First-principles data

DFT (PBEsol) gives the (10-10) face of wurtzite InN [P63mc, No. 186] (9.2 Å film) an electron affinity of 4.85 eV. Measurements on InN (P63mc) find an electron affinity of 5.7 eV.
PET-OMat-S (machine-learned potential) gives monoclinic K8LiAlP4 [C2/m, No. 12] a bulk modulus of 13 GPa.